Simulation summary

When strontium peroxide (space group C2/c) (applied [010]–[001] shear of +1.5%) is calculated with DFT (r2SCAN), the calculated VBM–CBM gap is 3.5 eV.
We ran DD-r2SCANH on KLiNb2S6 (space group R3) and found that its calculated VBM–CBM gap is 2.0 eV.
When CuSnPAs (space group I212121) is calculated with HSE12s, the calculated VBM–CBM gap is 0.0 eV.
We ran B3LYP on CsBaP (space group P4/nmm) and found that its calculated VBM–CBM gap is 2.0 eV.
We ran mBEEF on TiAlO3 (space group R-3) (+1% biaxial strain in the (0001) plane) and found that its calculated VBM–CBM gap is 0.0 eV.
When Bi3RuSc2O9 (space group P-3m1) is calculated with PBEsol+DMFT, the calculated VBM–CBM gap is 0.0 eV.
We ran DFT (r2SCAN) on Ta5Nb3 (space group P4/mmm) (-0.75% equibiaxial strain in (001)) and found that its calculated VBM–CBM gap is 0.0 eV.
We ran AM05 on CrV2ZnN (space group P4/mmm) (on the lattice of CrFe2ZnN) and found that its calculated VBM–CBM gap is 0.0 eV.